First-principles data

Pb3Ti2SiO9 [P4/mmm, No. 123] by PBEsol => electron effective mass m* 0.62 m_e
Ba2PbTiO6 [P4/mmm], at 8 GPa by vdW-DF => electron effective mass m* 0.27 m_e
cubic perovskite rubidium tribromoplumbate by WC => electron effective mass m* 0.21 m_e
ordered Sn0.75Ge0.25O [C2/m, No. 12], at 3 GPa by GLLB-SC => electron effective mass m* 0.35 m_e